First-principles data

[HLE17] C40 TiSi2 (P6222, #180), under an applied pressure of 4.5 GPa: calculated band gap = 0.0 eV; vs experiment: TiSi2 (ε) at ambient pressure: band gap 0 eV (metallic, no gap)
[PBEsol+DMFT] TiS (P-6m2, #187), biaxial ε_∥ = +0.8%, (11-20) plane: calculated band gap = 0.0 eV
[r²SCAN] Nb2AuC (P63/mmc, #194), biaxial ε_∥ = +2%, (11-20) plane: calculated band gap = 0.0 eV
[SCAN0] Pb3Zn3S2Se4 (P3m1, #156): calculated band gap = 1.7 eV